Calculated properties

Pd₈Al₂Bi (Cm); r2SCAN meta-GGA; N(E_F) including spin-orbit coupling 0.42 per eV per atom
Ta₅WRu₄ (P4/mmm); r2SCAN meta-GGA; N(E_F) including spin-orbit coupling 0.76 per eV per atom; binding energy per atom relative to free atoms (SOC included) 7.30 eV/atom
Pd₃AuSb (C2/c); r2SCAN meta-GGA; N(E_F) including spin-orbit coupling 0.47 per eV per atom
Rh₉Ir₂Cu (P4/mmm); r2SCAN meta-GGA; N(E_F) including spin-orbit coupling 1.14 per eV per atom; binding energy per atom relative to free atoms (SOC included) 5.32 eV/atom
Ca₆PdPt₅ (Cmmm); r2SCAN meta-GGA; N(E_F) including spin-orbit coupling 0.24 per eV per atom
In₈Sn₂Bi (C2/m); r2SCAN meta-GGA; N(E_F) including spin-orbit coupling 0.47 per eV per atom
Y₄Rh₃Bi₈ (P4̄m2); r2SCAN+rVV10; N(E_F) including spin-orbit coupling 0.59 per eV per atom
Ta₄CuP (P4/mcc); r2SCAN meta-GGA; N(E_F) including spin-orbit coupling 0.73 per eV per atom; binding energy per atom relative to free atoms (SOC included) 6.61 eV/atom
BaCo₂Sn₈ (Cccm); r2SCAN meta-GGA; N(E_F) including spin-orbit coupling 0.43 per eV per atom
HfCo (Cmcm); r2SCAN meta-GGA; N(E_F) including spin-orbit coupling 0.34 per eV per atom; binding energy per atom relative to free atoms (SOC included) 5.67 eV/atom
Pd5CuAu4 (P4/mmm); r2SCAN meta-GGA; N(E_F) including spin-orbit coupling 0.52 per eV per atom
Na₂InUTe₄ (P2/m); r2SCAN+rVV10; N(E_F) including spin-orbit coupling 0.24 per eV per atom
Ta₅VW₄ (P4/mmm); r2SCAN meta-GGA; N(E_F) including spin-orbit coupling 0.85 per eV per atom; binding energy per atom relative to free atoms (SOC included) 7.34 eV/atom
Dy2Pt7In16 (Cmmm); r2SCAN meta-GGA; N(E_F) including spin-orbit coupling 0.39 per eV per atom
AgAu₅ (Cmmm); r2SCAN meta-GGA; N(E_F) including spin-orbit coupling 0.27 per eV per atom
BaAgAlSn2 (I-4m2); r2SCAN meta-GGA; N(E_F) including spin-orbit coupling 0.22 per eV per atom
Ta₆MnRu (I4/mmm); r2SCAN meta-GGA; N(E_F) including spin-orbit coupling 0.50 per eV per atom; binding energy per atom relative to free atoms (SOC included) 6.97 eV/atom
CeIr₂P₂ (P4/nmm); r2SCAN meta-GGA; N(E_F) including spin-orbit coupling 0.55 per eV per atom
HfTiZn2 (P4/mmm); r2SCAN meta-GGA; N(E_F) including spin-orbit coupling 0.43 per eV per atom; binding energy per atom relative to free atoms (SOC included) 3.62 eV/atom
Ba₂RhPt₃Sn₄ (P4̄m2); r2SCAN meta-GGA; N(E_F) including spin-orbit coupling 0.55 per eV per atom
Sr3AuIn3 (C2/m); r2SCAN meta-GGA; N(E_F) including spin-orbit coupling 0.61 per eV per atom
HfNiSi (Pnma); r2SCAN meta-GGA; N(E_F) including spin-orbit coupling 0.13 per eV per atom; binding energy per atom relative to free atoms (SOC included) 5.99 eV/atom
TaI2Br5 (I4mm); r2SCAN+rVV10; N(E_F) including spin-orbit coupling 0.39 per eV per atom
ZrV₆Sn₆ (P6/mmm); r2SCAN meta-GGA; N(E_F) including spin-orbit coupling 0.40 per eV per atom